Computed values

Q: What does DFT (PBEsol) give for substitutional Os (Mo site) at the 1/2⟨111⟩ dislocation of screw character in molybdenum (Im-3m) (Burgers vector b = 1/2⟨111⟩, ξ = ⟨111⟩, linear defect density of 1 per 8.1 Å) (remark: the same calculation in r2SCAN missed its lab check in other metals)?
A: The segregation energy to the dislocation, sign chosen so that positive means attraction is 0.47 eV.

Task: estimate the HSE06 on r2SCAN geometries result for Ga-on-As substitution in the Ga core of the 90° partial dislocation (Shockley type) in gallium arsenide (F-43m) (Burgers vector 1/6⟨112⟩, line along ⟨110⟩, glide plane (111), core structure: glide set, with the double-period reconstruction, one defect per 16.0 Å of line) (remark: the same calculation in r2SCAN missed its lab check in Si).
Answer: defect–dislocation interaction energy at EF = Eg/2 above the VBM, attraction counted as positive, charge 0 at the core and -1 in bulk 1.36 eV and dislocation binding energy of the defect with charge 0, positive if attractive 1.72 eV